First-principles data

Crystal & Functional & Remark & Activation barrier from the separately adsorbed reactants [eV] \\
\hline
surface step CH3CO* + O* → CH2CO* + OH* on the (10-15) face of ruthenium & RPBE//rev-vdW-DF2 & - & 1.53 \\
reaction Mo((CH3)3CN)2* + O* → Mo(CH3C(CH2)(CH3)N)((CH3)3CN)* + OH* on Mo(321) & rev-vdW-DF2 & this method missed its lab check & 1.15 \\